cubic gallium(III) phosphide by PET-OMAD-S (machine-learned potential) -> Voigt–Reuss–Hill shear modulus 45.04 GPa, Hill Young's modulus EH 113.4 GPa, elastic tensor component C11 119.0 GPa, elastic tensor component C12 58.17 GPa, elastic tensor component C44 58.58 GPa, largest normal-mode wavenumber at the simulation cell's Brillouin-zone center 355.4 1/cm [expt.: shear modulus 56.5 GPa, Young's modulus 140 GPa, C11 140.5 GPa (cubic), C12 62.53 GPa (zincblende, single crystal, 300 K, n-type, 1-8e16 cm-3), C44 70.47 GPa (single crystal, 300 K)]